Calculated properties

intermetallic LiCu3 (No. 221), shear strain of +3.6% between the [110] and [001] directions | HSE | E_strain 2.818 meV atom⁻¹ | shearing stress (τ) 2.158 GPa
lithium vanadium telluride (LiVTe2) (No. 194), -1% (0001) biaxial strain | LDA | E_strain 1.623 meV atom⁻¹ | average in-plane normal stress (+ tensile, − compressive) -1.307 GPa
MgGeN2 (magnesium germanium nitride) (No. 156), ε_[0001] = -2%, uniaxial | r²SCAN | E_strain 4.234 meV atom⁻¹ | uniaxial stress σ (positive in tension) -5.419 GPa
SnSi2Ge3 (No. 8), -1% (001) biaxial strain | PET-OMAD-S (machine-learned potential) | E_strain 1.655 meV atom⁻¹ | average in-plane normal stress (+ tensile, − compressive) -1.157 GPa
AlSb (P42/mnm), -1% uniaxial strain along [110] | r²SCAN | E_strain 0.496 meV atom⁻¹ | uniaxial stress σ (positive in tension) -0.506 GPa
SnGeSeTe (No. 160), +1.5% (0001) biaxial strain | BEEF-vdW | E_strain 2.597 meV atom⁻¹ | average in-plane normal stress (+ tensile, − compressive) 0.946 GPa
scheelite-type ScVO4 (I41/a), +0.75% biaxial strain in the (001) plane | MS-B86bl | E_strain 0.893 meV atom⁻¹ | average in-plane normal stress (+ tensile, − compressive) 2.345 GPa
scandium indium gallium nitride (Sc3In3GaN7) (No. 160), -0.5% (0001) biaxial strain | r²SCAN | E_strain 0.855 meV atom⁻¹ | average in-plane normal stress (+ tensile, − compressive) -2.386 GPa
delafossite copper gallium oxide, +1.6% strain along [0001], no Poisson relaxation | MACE-MPA-0 (machine-learned potential) | E_strain 3.466 meV atom⁻¹ | uniaxial stress σ (positive in tension) 5.939 GPa
trigonal selenium, ε_[0001] = +3%, uniaxial | r2SCAN+D3(BJ) | E_strain 4.638 meV atom⁻¹ | uniaxial stress σ (positive in tension) 1.877 GPa
hexagonal tungsten disilicide, ε_[1-100] = -1%, uniaxial | r²SCAN | E_strain 1.782 meV atom⁻¹ | uniaxial stress σ (positive in tension) -4.339 GPa
SrPdF6 (Fm-3m), +3% biaxial strain in the (001) plane, other dimensions held | mBEEF | E_strain 12.49 meV atom⁻¹ | average in-plane normal stress (+ tensile, − compressive) 3.312 GPa
SrLaAuSTe2 (Cmcm), +1.6% biaxial strain in the (001) plane | r2SCAN+rVV10 | E_strain 4.257 meV atom⁻¹ | average in-plane normal stress (+ tensile, − compressive) 1.435 GPa
ordered Hg0.5Mg0.5Se (No. 26), +1.2% (001) biaxial strain | r²SCAN | E_strain 2.030 meV atom⁻¹ | average in-plane normal stress (+ tensile, − compressive) 0.962 GPa
MgHg2ZnSe4 (R3m), +2.4% uniaxial strain along [0001] | SevenNet-0 (machine-learned potential) | E_strain 2.811 meV atom⁻¹ | uniaxial stress σ (positive in tension) 1.365 GPa
Ga4BAs5 (R3m), +0.5% uniaxial strain along [11-20] | MACE-MPA-0 (machine-learned potential) | E_strain 0.157 meV atom⁻¹ | uniaxial stress σ (positive in tension) 0.466 GPa
zinc gallium selenide (Zn3Ga2Se6) (No. 146), +2% strain along [0001], no Poisson relaxation | LDA | E_strain 2.831 meV atom⁻¹ | uniaxial stress σ (positive in tension) 2.229 GPa
MgZnO2 (P-4m2), -4.5% biaxial strain in the (001) plane, other dimensions held | rigid-ion Morse (force field) | E_strain 47.52 meV atom⁻¹ | average in-plane normal stress (+ tensile, − compressive) -15.84 GPa
Al2PAsO8 (No. 65), shear strain of +2.4% between the [001] and [100] directions | GGA-PBEsol | E_strain 3.504 meV atom⁻¹ | shearing stress (τ) 5.470 GPa
PbK2STe (No. 11), shear strain of +1.2% between the [100] and [010] directions | GGA-PBEsol | E_strain 0.058 meV atom⁻¹ | shearing stress (τ) 0.041 GPa
rock-salt gallium nitride, (111) biaxial strain, ε∥ = -3%, ε⊥ = 0 | TM | E_strain 29.47 meV atom⁻¹ | average in-plane normal stress (+ tensile, − compressive) -18.28 GPa
intermetallic Nb5Fe (No. 123), -0.8% (001) biaxial strain | MEAM (force field) | E_strain 1.397 meV atom⁻¹ | average in-plane normal stress (+ tensile, − compressive) -1.667 GPa
YAlN2 (P3m1), -1.5% biaxial strain in the (10-10) plane, other dimensions held | r²SCAN | E_strain 7.100 meV atom⁻¹ | average in-plane normal stress (+ tensile, − compressive) -5.215 GPa
beryllium mercury zinc telluride (BeHg2ZnTe4) (No. 160), +2.4% (10-10) biaxial strain | r²SCAN | E_strain 8.548 meV atom⁻¹ | average in-plane normal stress (+ tensile, − compressive) 1.847 GPa